Computed values

CuAu-ordered AlGaAs2 (space group P-4m2, tetragonal), Er atom occupying a Ga lattice site, alloy with ordered site occupancies by DD-RSH-CAM -> minimum Er–As interatomic distance in charge state 0 2.72 Å, Er off-site displacement, q = 0 0.04 Å